Simulation summary

1. β-H2NiO2, substitutional nitrogen impurity at the oxygen site, under +0.75% of biaxial strain in the (0001) plane, 5.56% N: LDA total spin moment m_s of the cell 17 Bohr magnetons, highest spin magnetic moment among all atomic sites 1.573 Bohr magnetons